First-principles data

Within r2SCAN+SOC, Pt$_{2}$Se$_{4}$Te$_{2}$V (space group C2/m, monoclinic) is found to have a calculated VBM–CBM gap of 0.00 eV. CuTa$_{3}$Zn$_{2}$ (space group P4/mmm, tetragonal) was studied in r²SCAN, where its cell volume per atom equals 15.4 A^3/atom. 1T-PtSe$_{2}$ (space group P$\bar{3}$m1, trigonal) (+0.5% strain applied along the [11$\bar{2}$0] axis) was studied in r2SCAN+D3(BJ), where its lowest optical-branch frequency at the BZ center (negative for an imaginary mode) equals 175.5 cm^-1. Within r2SCAN+rVV10, Pd9CdIn2 (space group P-3m1) is found to have a heat of formation of -0.42 eV/atom. As$_{2}$Cd (space group I4$_{1}$22, tetragonal) (-1.5% strain applied along the [110] axis) was studied in r²SCAN (remark: without LO-TO splitting), where its highest-frequency Γ mode without LO–TO splitting equals 257 cm^-1. ordered Sn$_{0.4}$Ge$_{0.2}$Si$_{0.4}$ (space group R$\bar{3}$m, rhombohedral) was studied in MS2, where its average DOS within approximately ±0.2 eV of the Fermi level equals 0.110 states/eV per atom. Within HISS, BaCuZn$_{2}$ (space group R3m, rhombohedral) is found to have a cell volume per atom of 24.4 A^3/atom. Within HSE, Na2TlInBr4 (space group P2/m) (+3% uniaxial strain along [100], other dimensions held) (remark: without LO-TO splitting) is found to have a highest-frequency Γ mode without LO–TO splitting of 136 cm^-1. Within SevenNet-l3i5 (machine-learned potential), NiAuSn4 (space group P4/mmm) is found to have an elastic modulus C$_{11}$ of 81.96 GPa, an elastic modulus C$_{12}$ of 63.75 GPa, an elastic modulus C$_{13}$ of 45.38 GPa, an elastic modulus C$_{33}$ of 69.13 GPa and an elastic modulus C$_{44}$ of -3.94 GPa. Mo2NiGa (space group F-43m) was studied in r²SCAN, where its heat of formation equals 0.09 eV/atom. Within BEEF-vdW, RuPtCuAl3 (space group Amm2) is found to have an average DOS within approximately ±0.2 eV of the Fermi level of 0.506 states/eV per atom. Cl$_{6}$KNaSn$_{2}$ (space group R3, rhombohedral) was studied in GGA-PBEsol, where its directional harmonic mean hole mass ⟨1/m$_{h}$*⟩⁻¹ equals 0.650 m0, its modulus of rigidity (Hill average) equals 2.96 GPa, its Young's modulus (Voigt–Reuss–Hill average) equals 8.27 GPa, its elastic modulus C$_{11}$ equals 18.57 GPa and its elastic modulus C$_{12}$ equals 14.09 GPa. Within PET-OMAD-S (machine-learned potential), BrCa$_{3}$Cl$_{2}$Sb (space group P4/mmm, tetragonal) is found to have a cell volume per atom of 29.8 A^3/atom. Within HSE, InSc$_{2}$Te$_{2}$Y (space group P4mm, tetragonal) (remark: doubtful: the cell and its end members may not have kept one structure) is found to have an E$_{mix}$ (ref. YScTe and InScTe, both P4/nmm) of 77.51 meV per atom. AsIn$_{4}$PSb$_{2}$ (space group I$\bar{4}$, tetragonal) was studied in r2SCAN+D3(BJ)-ATM, where its cell volume per atom equals 30.5 A^3/atom. GeInTe$_{2}$ (space group R$\bar{3}$m, rhombohedral) was studied in HISS, where its calculated VBM–CBM gap equals 0.00 eV. Within N12-SX, FeOPdTe (space group P4/nmm, tetragonal) (at 4.5 GPa) is found to have a maximum spin magnetic moment on a single atom of 3.329 μ_B. NaCl-type AsSn (at 3 GPa) was studied in DFT-LDA, where its average DOS within approximately ±0.2 eV of the Fermi level equals 0.295 states/eV per atom and its average Fermi velocity equals 15.69 10⁵ m/s. YScCTe (space group P-3m1) (on the lattice of YScCSe) was studied in GGA-PBEsol, where its average DOS within approximately ±0.2 eV of the Fermi level equals 0.200 states/eV per atom. CdI$_{4}$LiNa (space group P2/m, monoclinic) was studied in MACE-MPA-0 (machine-learned potential), where its transverse elastic wave velocity in the polycrystal equals 1.250 km/s and its Debye temperature from elastic constants equals 126.5 K. Within GGA-PBEsol, AgF$_{6}$GaSn (space group P312, trigonal) ((11$\bar{2}$0)-plane biaxial strain: -2%) (remark: without LO-TO splitting) is found to have a highest-frequency Γ mode without LO–TO splitting of 493 cm^-1. Within r2SCAN+SOC, Al$_{2}$LaRh$_{3}$ (space group P6/mmm, hexagonal) is found to have an average DOS within approximately ±0.2 eV of the Fermi level of 0.513 states/eV per atom. AuNb$_{2}$Ta$_{2}$ (space group C2/m, monoclinic) was studied in vdW-DF3-opt2, where its cell volume per atom equals 17.8 A^3/atom. Ge$_{2}$Lu$_{2}$O$_{7}$ (space group Fd$\bar{3}$m, cubic) (keeping the Lu$_{2}$Si$_{2}$O$_{7}$ lattice) was studied in HSE, where its calculated VBM–CBM gap equals 6.63 eV. ordered In$_{1.5}$Al$_{0.5}$O$_{3}$ (space group R3, rhombohedral) was studied in GGA-PBEsol, where its lowest optical-branch frequency at the BZ center (negative for an imaginary mode) equals 132.2 cm^-1. ZrPS (space group P4/nmm) was studied in r²SCAN, where its intrinsic resistivity at 300 K equals 38.9 uOhm cm. CaCo$_{2}$GeP (space group I4mm, tetragonal) (keeping the SrCo$_{2}$GeP lattice) was studied in HSE, where its average DOS within approximately ±0.2 eV of the Fermi level equals 0.280 states/eV per atom. Within GGA-PBEsol, CdNa$_{2}$S$_{2}$Se$_{2}$Sn (space group C2, monoclinic) is found to have a bulk elastic modulus of 24 GPa. Within HSE, CaGa$_{2}$Li$_{2}$Sc (space group P$\bar{3}$m1, trigonal) (keeping the CaScCu$_{2}$Ga$_{2}$ lattice) is found to have a calculated VBM–CBM gap of 0.00 eV. Nb3Cu2Al (space group P4/mmm) was studied in r²SCAN, where its intrinsic resistivity at 300 K equals 19.3 uOhm cm. As$_{2}$Ga$_{4}$InSb$_{3}$ (space group R3m, rhombohedral) (-1.5% strain applied along the [0001] axis) was studied in MS-PBEl, where its calculated VBM–CBM gap equals 0.00 eV. Within r²SCAN, Al$_{3}$BaCu (space group I4mm, tetragonal) is found to have a heat of formation of -0.24 eV/atom.